Si(110):H, reaction Ge2H6(g) + H* → GeH3* + GeH4(g) (exchange with a surface group; the molecule's Ge atom gives one of its own H atoms to the leaving group, and takes the surface's) at a surface Si atom, 1.25 nm² surface cell / transition-state theory on HSE06-D3(BJ)//r2SCAN+rVV10 (remark: not checked against measurements; a lower path may exist) / log10 of the rate constant in s⁻¹ from the adsorbed state at 800 °C 6.2 / log10 of the rate constant in s⁻¹ from the adsorbed state at 1000 °C 7.3
α-cristobalite SiO2(101) with 4.9 single silanols per nm², reaction O-H* + O-HfCl3* → (O)2HfCl2* + HCl (later ligand exchange; following O-H* + HfCl4 → O-HfCl3* + HCl; the grafted Hf is bonded to one O and one OH of the surface), 1.63 nm² cell / transition-state theory on RPBE//r2SCAN+rVV10 (remark: r2SCAN+rVV10 missed its lab check on barriers) / common logarithm of the reaction rate constant over the barrier (s⁻¹) at T = 100 °C 6.4 / common logarithm of the reaction rate constant over the barrier (s⁻¹) at T = 200 °C 7.8 / common logarithm of the reaction rate constant over the barrier (s⁻¹) at T = 300 °C 8.8 / common logarithm of the reaction rate constant over the barrier (s⁻¹) at T = 400 °C 9.4
H-terminated Si$_{0.5}$Ge$_{0.5}$(001)-(2×1) apart from the reaction site, pseudomorphically strained to Si (−2.0%), reaction SiH2Cl2(g) → SiH2Cl* + Cl* (dissociative adsorption) at the two atoms of one dimer (bare Ge and bare Ge), 2.36 nm² surface cell / transition-state theory on HSE06-D3(BJ)//r2SCAN+rVV10 (remark: r2SCAN+rVV10 missed its lab check on barriers; one random arrangement of the alloy) / log10 of the rate constant in s⁻¹ from the adsorbed state at 800 °C 9.8 / log10 of the rate constant in s⁻¹ from the adsorbed state at 1000 °C 10.1